{"formula": "4H-carborundum", "sg": "#186", "case": "Ca_Si, 4H, Si(k) site, q = -2, defect concentration 1×10²⁰ cm⁻³, free-carrier scattering neglected", "xc": "HSE06 (partly with r2SCAN force constants) + T-matrix and Boltzmann transport", "remark": "the same calculation in r2SCAN missed its lab check on dopants that give free carriers; the defect's scattering is probably a little low; from a small supercell, whose images affect the defect strongly", "avg. phonon-defect scattering rate (ΔIFC only, f = 2 THz) [ns⁻¹]": 0.53, "avg. phonon-defect scattering rate (ΔIFC only, f = 3 THz) [ns⁻¹]": 3.3, "avg. phonon-defect scattering rate (ΔIFC only, f = 4 THz) [ns⁻¹]": 21, "avg. phonon-defect scattering rate (ΔIFC only, f = 6 THz) [ns⁻¹]": 310, "avg. phonon-defect scattering rate (ΔIFC only, f = 8 THz) [ns⁻¹]": 110, "avg. phonon-defect scattering rate (ΔIFC only, f = 12 THz) [ns⁻¹]": 73}
{"formula": "alpha-Ga2O3", "sg": "R-3c", "case": "Ta on Ga's site, charge +2, no free-carrier scattering, 1e20 defects/cm³", "xc": "r2SCAN + T-matrix and Boltzmann transport", "remark": "this method missed its lab check on dopants that give free carriers; the defect's scattering is probably a little low", "avg. phonon-defect scattering rate (ΔIFC only, f = 1.5 THz) [ns⁻¹]": 1.2, "avg. phonon-defect scattering rate (ΔIFC only, f = 2 THz) [ns⁻¹]": 5.0, "avg. phonon-defect scattering rate (ΔIFC only, f = 3 THz) [ns⁻¹]": 54, "avg. phonon-defect scattering rate (ΔIFC only, f = 4 THz) [ns⁻¹]": 89, "avg. phonon-defect scattering rate (ΔIFC only, f = 6 THz) [ns⁻¹]": 66, "avg. phonon-defect scattering rate (ΔIFC only, f = 8 THz) [ns⁻¹]": 130}
{"formula": "hexagonal gallium(III) nitride", "case": "Ir_Ga, q = +2, defect density 1×10²⁰ cm⁻³, without phonon-carrier scattering", "xc": "r2SCAN + T-matrix and Boltzmann transport", "remark": "this method missed its lab check on dopants that give free carriers; the defect's scattering is probably a little low", "avg. phonon-defect scattering rate (ΔIFC only, f = 1 THz) [ns⁻¹]": 0.031, "avg. phonon-defect scattering rate (ΔIFC only, f = 1.5 THz) [ns⁻¹]": 0.19, "avg. phonon-defect scattering rate (ΔIFC only, f = 2 THz) [ns⁻¹]": 0.72, "avg. phonon-defect scattering rate (ΔIFC only, f = 3 THz) [ns⁻¹]": 9.8, "avg. phonon-defect scattering rate (ΔIFC only, f = 4 THz) [ns⁻¹]": 69, "avg. phonon-defect scattering rate (ΔIFC only, f = 6 THz) [ns⁻¹]": 47}
{"formula": "zinc blende Ge0.5Si0.5", "case": "Nb_Si, ordered model, q = -1, spin moment 2 μ_B, without phonon-carrier scattering, n_def = 1×10²⁰ cm⁻³", "xc": "r2SCAN + T-matrix and Boltzmann transport", "remark": "this method missed its lab check on dopants that give free carriers; leaves out scattering by the defect's spin or reorientation; the real, disordered material conducts heat much less well", "avg. phonon-defect scattering rate (ΔIFC only, f = 0.5 THz) [ns⁻¹]": 0.029, "avg. phonon-defect scattering rate (ΔIFC only, f = 1 THz) [ns⁻¹]": 0.52, "avg. phonon-defect scattering rate (ΔIFC only, f = 1.5 THz) [ns⁻¹]": 3.4, "avg. phonon-defect scattering rate (ΔIFC only, f = 2 THz) [ns⁻¹]": 20, "avg. phonon-defect scattering rate (ΔIFC only, f = 3 THz) [ns⁻¹]": 140, "avg. phonon-defect scattering rate (ΔIFC only, f = 4 THz) [ns⁻¹]": 75}
{"formula": "carbon", "sg": "#227", "case": "Ru_C, N_defect = 1E+20 cm-3, zero defect charge", "xc": "r2SCAN + T-matrix and Boltzmann transport", "remark": "this method missed its lab check", "avg. phonon-defect scattering rate (ΔIFC only, f = 4 THz) [ns⁻¹]": 0.13, "avg. phonon-defect scattering rate (ΔIFC only, f = 6 THz) [ns⁻¹]": 0.70, "avg. phonon-defect scattering rate (ΔIFC only, f = 8 THz) [ns⁻¹]": 2.5, "avg. phonon-defect scattering rate (ΔIFC only, f = 12 THz) [ns⁻¹]": 27, "avg. phonon-defect scattering rate (ΔIFC only, f = 16 THz) [ns⁻¹]": 170, "avg. phonon-defect scattering rate (ΔIFC only, f = 24 THz) [ns⁻¹]": 94}
{"formula": "zinc blende gallium(III) arsenide", "case": "Ag_Ga, q = -2, defect density 1×10²⁰ cm⁻³, without phonon-carrier scattering", "xc": "HSE06 (partly with r2SCAN force constants) + T-matrix and Boltzmann transport", "remark": "the same calculation in r2SCAN missed its lab check on dopants that give free carriers; the defect's scattering is probably a little low", "avg. phonon-defect scattering rate (ΔIFC only, f = 0.5 THz) [ns⁻¹]": 0.028, "avg. phonon-defect scattering rate (ΔIFC only, f = 1 THz) [ns⁻¹]": 0.62, "avg. phonon-defect scattering rate (ΔIFC only, f = 1.5 THz) [ns⁻¹]": 13, "avg. phonon-defect scattering rate (ΔIFC only, f = 2 THz) [ns⁻¹]": 86, "avg. phonon-defect scattering rate (ΔIFC only, f = 3 THz) [ns⁻¹]": 55, "avg. phonon-defect scattering rate (ΔIFC only, f = 4 THz) [ns⁻¹]": 2.1}
{"formula": "cubic indium(III) phosphide", "sg": "#216", "case": "Fe_In, charge state 0, 5 unpaired spins, defect concentration 1e20 cm⁻³", "xc": "PBEsol (partly with r2SCAN force constants) + T-matrix and Boltzmann transport", "remark": "the same calculation in r2SCAN missed its lab check; leaves out scattering by the defect's spin or reorientation", "avg. phonon-defect scattering rate (ΔIFC only, f = 0.5 THz) [ns⁻¹]": 0.022, "avg. phonon-defect scattering rate (ΔIFC only, f = 1 THz) [ns⁻¹]": 0.68, "avg. phonon-defect scattering rate (ΔIFC only, f = 1.5 THz) [ns⁻¹]": 6.9, "avg. phonon-defect scattering rate (ΔIFC only, f = 2 THz) [ns⁻¹]": 42, "avg. phonon-defect scattering rate (ΔIFC only, f = 3 THz) [ns⁻¹]": 5.1}
{"formula": "wurtzite aluminium nitride", "case": "Ca_Al, q = -1, defect density 1×10²⁰ cm⁻³, without phonon-carrier scattering", "xc": "PBEsol (partly with r2SCAN force constants) + T-matrix and Boltzmann transport", "remark": "the same calculation in r2SCAN missed its lab check on dopants that give free carriers; the defect's scattering is probably a little low", "avg. phonon-defect scattering rate (ΔIFC only, f = 2 THz) [ns⁻¹]": 0.80, "avg. phonon-defect scattering rate (ΔIFC only, f = 3 THz) [ns⁻¹]": 5.6, "avg. phonon-defect scattering rate (ΔIFC only, f = 4 THz) [ns⁻¹]": 39, "avg. phonon-defect scattering rate (ΔIFC only, f = 6 THz) [ns⁻¹]": 160, "avg. phonon-defect scattering rate (ΔIFC only, f = 8 THz) [ns⁻¹]": 81, "avg. phonon-defect scattering rate (ΔIFC only, f = 12 THz) [ns⁻¹]": 33}
{"formula": "α-aluminium oxide", "sg": "#167", "case": "Ge_Al, q = -1, defect density 1×10²⁰ cm⁻³, without phonon-carrier scattering", "xc": "r2SCAN + T-matrix and Boltzmann transport", "remark": "this method missed its lab check on dopants that give free carriers; the defect's scattering is probably a little low", "avg. phonon-defect scattering rate (ΔIFC only, f = 2 THz) [ns⁻¹]": 0.60, "avg. phonon-defect scattering rate (ΔIFC only, f = 3 THz) [ns⁻¹]": 3.2, "avg. phonon-defect scattering rate (ΔIFC only, f = 4 THz) [ns⁻¹]": 12, "avg. phonon-defect scattering rate (ΔIFC only, f = 6 THz) [ns⁻¹]": 140, "avg. phonon-defect scattering rate (ΔIFC only, f = 8 THz) [ns⁻¹]": 160, "avg. phonon-defect scattering rate (ΔIFC only, f = 12 THz) [ns⁻¹]": 180}
{"formula": "BN", "sg": "F-43m", "case": "C on N's site, charge -1, no free-carrier scattering, 1e20 defects/cm³", "xc": "PBEsol (partly with r2SCAN force constants) + T-matrix and Boltzmann transport", "remark": "the same calculation in r2SCAN missed its lab check on dopants that give free carriers; the defect's scattering is probably a little low", "avg. phonon-defect scattering rate (ΔIFC only, f = 3 THz) [ns⁻¹]": 0.0011, "avg. phonon-defect scattering rate (ΔIFC only, f = 4 THz) [ns⁻¹]": 0.0043, "avg. phonon-defect scattering rate (ΔIFC only, f = 6 THz) [ns⁻¹]": 0.027, "avg. phonon-defect scattering rate (ΔIFC only, f = 8 THz) [ns⁻¹]": 0.095, "avg. phonon-defect scattering rate (ΔIFC only, f = 12 THz) [ns⁻¹]": 0.56, "avg. phonon-defect scattering rate (ΔIFC only, f = 16 THz) [ns⁻¹]": 2.9}
{"formula": "zinc blende aluminium phosphide", "case": "As_P, N_defect = 1E+20 cm-3, zero defect charge", "xc": "PBEsol (partly with r2SCAN force constants) + T-matrix and Boltzmann transport", "remark": "the same calculation in r2SCAN missed its lab check", "avg. phonon-defect scattering rate (ΔIFC only, f = 1 THz) [ns⁻¹]": 0.0016, "avg. phonon-defect scattering rate (ΔIFC only, f = 1.5 THz) [ns⁻¹]": 0.010, "avg. phonon-defect scattering rate (ΔIFC only, f = 2 THz) [ns⁻¹]": 0.051, "avg. phonon-defect scattering rate (ΔIFC only, f = 3 THz) [ns⁻¹]": 1.0, "avg. phonon-defect scattering rate (ΔIFC only, f = 4 THz) [ns⁻¹]": 6.5, "avg. phonon-defect scattering rate (ΔIFC only, f = 6 THz) [ns⁻¹]": 5.7}
{"formula": "zinc blende boron monophosphide", "sg": "#216", "case": "Cl_P, q = +2, defect density 1×10²⁰ cm⁻³, without phonon-carrier scattering", "xc": "r2SCAN + T-matrix and Boltzmann transport", "remark": "this method missed its lab check on dopants that give free carriers", "avg. phonon-defect scattering rate (ΔIFC only, f = 1.5 THz) [ns⁻¹]": 0.36, "avg. phonon-defect scattering rate (ΔIFC only, f = 2 THz) [ns⁻¹]": 1.3, "avg. phonon-defect scattering rate (ΔIFC only, f = 3 THz) [ns⁻¹]": 12, "avg. phonon-defect scattering rate (ΔIFC only, f = 4 THz) [ns⁻¹]": 330, "avg. phonon-defect scattering rate (ΔIFC only, f = 6 THz) [ns⁻¹]": 47, "avg. phonon-defect scattering rate (ΔIFC only, f = 8 THz) [ns⁻¹]": 86}